Computed values

LC-ωPBE-D3(BJ)/SMD//B3LYP-D4 predicts that the transformation of H2O2 plus GeH2(GeH3)2 into GeH(OOH)(GeH3)2 plus H2 under aqueous conditions (undissociated species, c = 1 mol/L, pure H2O as implicit solvent only) (remark: checked against only a few measurements) has a reaction free energy at 25 °C of 17.2 kJ mol⁻¹.

LC-ωPBE-D3(BJ)/SMD//B3LYP-D4 gives the transformation of SiF(NHSiH3)3 plus H2O into SiH3(NH2) plus SiF(OH)(NHSiH3)2 under aqueous conditions (undissociated species, c = 1 mol/L, pure H2O as implicit solvent only) (remark: checked against only a few measurements) a reaction free energy at 25 °C of -27.7 kJ mol⁻¹.

ωB97M-V/SMD//B3LYP-D4 gives the aqueous reaction H3PO4 + Ge(OH)4 → H2O + P(O)(OH)2(OGe(OH)3) (undissociated molecules at 1 mol/L in pure water, no explicit solvent) (remark: checked against only a few measurements) a reaction free energy at 25 °C of 6.2 kJ mol⁻¹ and an electronic energy of reaction of -13.4 kJ mol⁻¹.

ωB97M-V/SMD//B3LYP-D4 predicts that the reaction of [Si(OH)3(SiH2BH3)]⁻ with CH3C(O)OOH in water to give [Si(OH)3(OSiH2BH3)]⁻ and CH3COOH (undissociated species, c = 1 mol/L, pure H2O as implicit solvent only) (remark: checked against only a few measurements) has a reaction free energy at 25 °C of -549.6 kJ mol⁻¹ and an electronic energy of reaction of -561.9 kJ mol⁻¹.